Computed values

Ag2GeS2Te (Imm2), (010) surface, 17.8 Å film by r2SCAN => theoretical direct gap E<sub>g</sub>,dir 0.490 eV
In4Al3P3As4 (P1), neutral P vacancy (site 3 of 3), 42-atom cell by r2SCAN => average outward movement of the atoms coordinating the defect site -0.278 Å, maximum host-atom displacement Δr<sub>max</sub> 0.412 Å
double perovskite Sr<sub>2</sub>CoNbO<sub>6</sub> (Fm-3m), V<sub>Sr</sub> (q = 0), 40-atom cell by r2SCAN => net magnetic moment of the simulation cell (spin only) 18 μB, largest local spin magnetic moment μ<sub>spin</sub> 3.174 μB
BaAu<sub>6</sub>Si<sub>8</sub> (R-3), V<sub>Au</sub> (q = 0), 30-atom cell by r2SCAN => average outward movement of the atoms coordinating the defect site -0.041 Å, maximum host-atom displacement Δr<sub>max</sub> 0.307 Å
Gd<sub>3</sub>YO<sub>6</sub> (R-3), N<sub>O</sub> (site 2 of 2), 4.17% N by r2SCAN => net magnetic moment of the simulation cell (spin only) 85 μB, largest local spin magnetic moment μ<sub>spin</sub> 6.933 μB
ordered Cd<sub>0.5</sub>Zn<sub>0.5</sub>GeO<sub>3</sub>(001) surface (C2/c), 10.6 Å film by BEEF-vdW => ionisation energy 7.07 eV
Nb<sub>3</sub>Pd<sub>2</sub>(101) surface (I4/mmm), 5.5 Å film by SevenNet-l3i5 (machine-learned potential) => surface energy σ 1.73 J m-2
ordered GaP<sub>0.2</sub>As<sub>0.6</sub>Sb<sub>0.2</sub>(010) surface (Cm), 6.0 Å film by r2SCAN => surface energy σ 0.72 J m-2
ordered Ba<sub>0.5</sub>Sr<sub>0.125</sub>Ca<sub>0.375</sub> (P4/mmm), Zr<sub>Sr</sub>, 1 in 4 by r2SCAN => substitution energy 2.24 eV
Rb2CuCl2Br2 (P21/c), Ag substituting for Cu, 1 in 4 by PBEsol+D3(BJ) (remark: doubtful: it includes the strain energy of another functional's geometry) => substitution energy 0.08 eV
CsAu2P (Cmcm), (110) surface, 8.7 Å film by r2SCAN => ionisation energy 3.54 eV
HfZr<sub>2</sub>S<sub>6</sub> (P-3m1), V<sub>S</sub> (q = 0) (next to 3 S and 4 Zr), 36-atom cell, from the pure elements by r2SCAN => defect formation enthalpy ΔH<sub>f</sub> -0.26 eV